Calculated properties

LDA predicts that PbSi3 (P-4m2) has an electronic DOS in a window of about ±0.2 eV centered on the Fermi energy of 0.066 states/eV per atom.

r2SCAN+rVV10 gives Co2IrNi3Ga2 (P-4m2) an electronic DOS in a window of about ±0.2 eV centered on the Fermi energy of 0.565 states/eV per atom, a spin polarization ratio near the Fermi energy of -46.25 % and a largest atomic spin magnetic moment of 1.773 Bohr magnetons.

WC predicts that Hf4InC2As (P-6m2) has an electronic DOS in a window of about ±0.2 eV centered on the Fermi energy of 0.405 states/eV per atom.

r2SCAN predicts that AuCd5Ga4 (R-3m) has an electronic DOS in a window of about ±0.2 eV centered on the Fermi energy of 0.308 states/eV per atom.

PBEsol+SOC gives uranium oxysulfide (P4/nmm) (remark: doubtful) an electronic DOS in a window of about ±0.2 eV centered on the Fermi energy of 1.847 states/eV per atom.

PBEsol+SOC gives EuCo4P3 (P4/mmm) an electronic DOS in a window of about ±0.2 eV centered on the Fermi energy of 0.675 states/eV per atom, a largest atomic spin magnetic moment of 6.417 Bohr magnetons and a magnitude of the largest atomic orbital magnetic moment of 0.351 Bohr magnetons.

SCAN+rVV10 gives NbTaGe (I4/mmm) an electronic DOS in a window of about ±0.2 eV centered on the Fermi energy of 0.517 states/eV per atom.

r2SCAN predicts that Zr2OsSi2 (C2/m) (on the lattice of Zr2FeSi2) has an electronic DOS in a window of about ±0.2 eV centered on the Fermi energy of 0.399 states/eV per atom, a Hill-averaged shear modulus GH of 118.2 GPa, a VRH-averaged elastic modulus E of 302.9 GPa, a νH of 0.281, a polycrystalline P-wave velocity of 6.601 km/s and a shear sound speed (polycrystalline) of 3.644 km/s.